According to phonons alone in r²SCAN, at 300 K, SrPdAs (space group P63/mmc) has a r2SCAN electron mean free path at 300 K of 5.5 nm.
At the the learned potential PET-MAD (on structures that it relaxed and DFT didn't) level, tetragonal KCuTe<sub>2</sub> (space group P4/nmm) (ion: Cu, by: vacancy) shows an E<sub>m</sub> for Cu vacancy migration (ML potential) of 0.51 eV.
At the HSE06 level, trigonal CaMg<sub>2</sub>N<sub>2</sub> (space group P-3m1) shows an E<sub>form</sub> of -0.8 eV atom⁻¹.
According to Boltzmann equation in PET-OMat, on a structure that the potential relaxed and DFT didn't, Ti3Fe4Ru2Si3 (space group I4/mmm) (temperature: 300) has a relative coherence contribution to the lattice thermal conductivity at 300 K (BTE, machine-learned potential) of 2 %, a four-phonon scattering fraction for heat-carrying phonons at 300 K (BTE, MLIP) of 6 % and a phonon mean free path at 50% cumulative lattice thermal conductivity at 300 K (BTE, machine-learning potential) of 29.4 nm.
According to r²SCAN+rVV10, NbAuAl (space group P63/mmc) has a magnetic moment per atom of 0.0 μB/atom.
According to r²SCAN+U, Li6AlCrO4F4 (space group R3m) has an E<sub>form</sub> of -2.9 eV atom⁻¹.
Experiment gives KCrSnS4 (trigonal) a density of 3.06 g/cm³ (115 K, calculated from X-ray cell). According to r²SCAN+rVV10, monoclinic KCrSnS<sub>4</sub> (space group Pm) has a crystal density of 3.32 g/cc, an energy above the lowest-energy combination of other phases of -15 meV per atom and an energy of cohesion of 3.93 eV atom⁻¹.
At the r²SCAN+rVV10 level, rhombohedral GaGeTe<sub>3</sub> (space group R-3) shows an electron effective mass for density of states calculations of 0.40 m_0, a m*<sub>e</sub> along the lightest axis of 0.40 m_0, a maximum directional electron effective mass of 0.42 m_0, a vertical energy gap from the conduction band edge to the next band up of 0.99 eV, a density of states effective mass of holes m<sub>dh</sub> of 2.49 m_0 and a minimum eigenvalue of the hole effective-mass tensor of 0.29 m_0.
According to r²SCAN+rVV10, averaged at 300 K, rhombohedral CsYTe<sub>2</sub> (space group R-3m) has an avg. m<sub>h</sub>* of 0.55 m_0.
According to PBEsol, ScTiRhPd (space group F-43m) has a calculated band-gap energy of 0.0 eV.
According to r²SCAN+rVV10, cubic PaS<sub>3</sub> (space group Pm-3m) has a crystal density of 3.85 g/cc, an energy of cohesion of 5.10 eV atom⁻¹ and a total density of states (TDOS) at E<sub>F</sub> of 0.588 per eV per atom.
At the optB86b-vdW level, AgMgInBr6 (space group R3) shows an E<sub>form</sub> of -1.0 eV atom⁻¹.